elementary step CNH$_2$* → NH$_2$* + C* on Ti$_5$Si$_3$(0001) with mixed Si/Ti termination | rev-vdW-DF2 (remark: the program warned about an electronic state; a lower path, on which other bonds change too, may exist) | TS C···N distance (bond cleavage) 2.18 Å | magnitude of the TS imaginary frequency with the slab atoms held fixed 328 cm⁻¹ | ZPE difference between transition state and initial state -0.11 eV